First-principles data

When the acid dissociation [TaOF3(OH)(H2O)]⁻ ⇌ [TaOF3(OH)2]²⁻ + H⁺ in aqueous solution is calculated with PBE0-D3(BJ)/SMD//B3LYP-D4 with 12 explicit outer waters (remark: the same calculation in ωB97M-V/SMD missed its lab check; the method's mean absolute error on like measurements is 2.2 log units), the −log₁₀ Ka (T = 25 °C) is 7.4. When one impact of a neutral 15 eV Ar atom on rearranged form of amorphous SiO2 with F (incident along the normal, aimed at a point 0.1 Å from the highest Si atom, on a line that passes 0.89 Å from F 0.8 Å above the top and 0.10 Å from Si 0.4 Å below the top, slab at 0 K, at the moment of the greatest force on the projectile) is calculated with r2SCAN (remark: not checked against measurements; one trajectory, not a mean; a learned potential made the glass), the E_pot − E_pot(slab at rest, projectile at ∞) is 4.57 eV. When Mo(CO)6 adsorbed on a full inhibitor layer of aniline (bound by aniline → C6H6N* + ½ H2; 2.6 per nm²), less one molecule per cell, on clean Mo(110) (surface cell area 1.54 nm², p = 10 Pa) is calculated with transition-state theory on r2SCAN+rVV10 (remark: not checked against measurements; with estimated vibrations), the base-10 logarithm of the equilibrium fractional coverage of the intact adsorbate at 250 °C, without reactions is -9.1. When near-interface trivalent silicon (two Si back bonds, one O back bond), SiO2 on Si(001) (1.2 Å into the Si from interface 1, total charge 0, reaction: Si• + H2S → Si-SH + H) is calculated with HSE06 + transition-state theory with a kT/h prefactor (remark: one path at one site in one model; the bonds that change differ from those named; the released atom ends up bonded, not free; not checked against measurements), the log10 kr (s⁻¹, ZPE-corrected, T = 125 °C) is 1.6 and the log10 kr (s⁻¹, ZPE-corrected, T = 400 °C) is 6.4. When an In atom (neighbours O at 2.09, 2.15, 2.18, 2.20, 2.25 and 2.26 Å; nearest metal Ga at 2.79 Å; 4.91 Å from the defect) at an O vacancy holding one H (charge 0; as H on metal; the missing O was bonded to 2 In and 1 Zn; nearest metals In at 1.9 Å, In at 2.3 Å, Zn at 2.4 Å, In at 3.2 Å and Zn at 3.3 Å) in low-density amorphous structure of InGaZnO4 at 5.53 grams per cubic centimetre is calculated with LAK on r2SCAN geometries (remark: not checked against measurements; a learned potential made the glass; the isotropic part lacks core polarization; this form is never the stable one in HSE06), the ¹¹⁵In hyperfine tensor average (Axx + Ayy + Azz)/3 is 64.3 MHz, the smallest-magnitude principal value of the ¹¹⁵In hyperfine tensor is 63.1 MHz, the middle eigenvalue of the In-115 hyperfine matrix (ordered by magnitude) is 63.8 MHz and the ¹¹⁵In hyperfine coupling tensor principal component (largest in magnitude) is 66.0 MHz. When an O atom (bonded to 3 Ga; 3.13 Å from the defect) at an O vacancy (charge 0; the missing O was bonded to 1 Ga and 3 Zn; nearest metals Zn at 1.5 Å, Ga at 1.5 Å, Zn at 2.0 Å, Zn at 2.3 Å and Zn at 3.4 Å) in amorphous In-Ga-Zn-O (In:Ga:Zn = 1:3:6) is calculated with LAK on r2SCAN geometries (remark: such values missed their lab check; a learned potential made the glass), the ¹⁷O NMR quadrupolar coupling parameter C_Q is 4.90 MHz. We ran HSE06 on r2SCAN+rVV10 geometries on ZrO2 in the tetragonal P42/nmc structure with Ca replacing 3.12% of the cations, charge-balanced by vacancies on 1.56% of the O sites (in-plane cell vectors of the polar phase's (111) plane scaled by +2% biaxial strain, own orientation of lowest energy, one special quasi-random Zr31CaO63 cell) (remark: not checked against measurements; the tetragonal cell is distorted, and is tetragonal only on average) and found that its E_HOMO − E_HOMO(polar Pca2_1 film), anion-aligned is -0.08 eV and its ΔE_CBM vs polar Pca21 film (anion alignment) is 0.35 eV. We ran rev-vdW-DF2 on the band of the antisymmetric C-H stretch of CH2 bonded to two C (mixed with the antisymmetric C-H stretch of CH2 bonded to C and Si; one mode per cell) at the reacting site after the step Si-H* + Si(nPr)(OMe)3 → Si-Si(nPr)(OMe)2* + MeOH on Si(100)-(2×1):H with one H bonded to each Si of every dimer (A_cell = 1.2 nm²) (remark: the product may have lower forms) and found that its mean bond distance of the stretching bonds is 1.106 Å. We ran r2SCAN on HSE06 geometries on the H_i-N_C associate in C (Fd-3m) (charge +1, spin 1/2, about C3v symmetry, nucleus: C with 1 H at 1.20 Å and 3 C at 1.48 Å, with the most spin) and found that its atomic spin population (Voronoi partitioning) is 0.411 electrons. When one Ni atom on substrate-free monolayer 1H-WS2 with a W-centred vacancy including three of its first-shell S atoms (cut from the top face) is calculated with HSE06+rVV10 on r2SCAN+rVV10 geometries (remark: the same calculation in r2SCAN+rVV10 missed its lab check), the adsorption energy at the most stable site, relative to the isolated atom (positive = bound) is 4.45 eV, the saddle-point energy for permeation relative to the free atom is -4.31 eV, the relative energy of the deepest site (zero: adatom on pristine sheet) is -2.37 eV and the ETS for penetration vs. adatom on the pristine sheet is -2.23 eV. We ran RPBE//rev-vdW-DF2 on the dissociation of Ta(NH)Br5* into Ta(NH)Br4* and Br* on N-terminated ε-TaN(10-11) and found that its Ea from the adsorbed reactant is 0.00 eV. We ran optB88-vdW//rev-vdW-DF2 on CH3CH2CH3(ads) → CH3CHCH3(ads) + H(ads) on NiSi(111) with mixed Ni/Si termination (remark: the same calculation in rev-vdW-DF2 missed its lab check) and found that its Ea from the adsorbed reactant is 1.23 eV and its energy of the activated complex relative to the reactant in the gas phase is 0.82 eV. We ran RPBE//r2SCAN+rVV10 on the reaction H* + H* → H2(g) (recombinative desorption) at neighbouring atoms of two dimers in one row (Si-H and Si-H) on otherwise clean Si(001)-(2×1) with one subsurface Sn atom directly below the reaction site (lateral cell area of 2.36 nm²) (remark: not checked against measurements) and found that its reaction energy to the separated products is 1.23 eV, its surface reaction energy excluding product desorption is 1.25 eV and its desorption energy of the gaseous product is -0.03 eV. When a surface Co atom (bonded to 9 Co, and to O and C of the adsorbate; 0.1 Å above the adsorbate-free surface's top heavy atom; one of 2 alike) beside the adsorbed product of the step Ru(dmbd)(CO)3 → Ru(dmbd)(CO)2* + CO* (dmbd = 2,3-dimethylbutadiene) on clean Co(0001) (at a coverage of 1.19/nm²) is calculated with RPBE ΔSCF on r2SCAN+rVV10 geometries (remark: its lab check passed, but had no case like this; its calibration, in a metal, may not carry over; the product may have lower forms; about the mean of a spin-split line), the Co 2p3/2 core-level binding energy relative to EF (calibrated against one experimental peak) is 778.20 eV. When the ligand transfer F* + BBr3 → Br* + BFBr2, which hands Br to a top Al atom (originally bonded to 5 F) on α-AlF3(01-12) at its fivefold site (1.92 nm² cell) is calculated with HSE06-D3(BJ)//r2SCAN+rVV10 (remark: r2SCAN+rVV10 missed its lab check on barriers; a lower path may exist; the ligand ends on another atom), the overall activation barrier including product desorption (maximum energy increase from any state to a subsequent one) is 0.96 eV. We ran r2SCAN+rVV10 on a polar Pca2_1 Hf0.5Zr0.5O2(001) slab between the (110) faces of two molybdenum electrodes shorted together (8 cation planes thick, ordered alloy, bcc Mo strained to fit the film, abrupt single-domain model, polarization counted from cubic fluorite, with Ti in place of all the outermost cations at its top interface, polarized away from the top interface, at the interface that the polarization points toward) (remark: not checked against measurements) and found that its d_int (last cation plane of the film to first plane of the electrode) is 2.56 Å, its first-layer buckling of the electrode is 0.35 Å, its areal Bader charge density of the nearer half of the electrode is 0.24 e/nm², its mean Bader charge on the outermost oxygen atoms of the film is -1.26 e and its signed distance from the film's outermost cation plane to its outermost oxygen atom (outward positive) is 1.10 Å.